| crystal | system | method | remark | reaction enthalpy at 298 K [kJ/mol] |
|---|---|---|---|---|
| gas-phase protolysis Co(acac)2 + N2H4 → Co(NH2NH)(acac) + Hacac | Hacac: acetylacetone (enol), acac: acetylacetonate | PW6B95-D3(BJ)//ωB97X-D3(BJ) | the same calculation in ωB97M-V missed its lab check on transition metals' reaction enthalpies; a ground state's spin is unsure | 138.5 |